Q: What does HISS give for a (001)-oriented surface of CsTeSe₃ [P2₁/c] (film thickness 13.1 Å)?
A: The EA is 2.84 eV.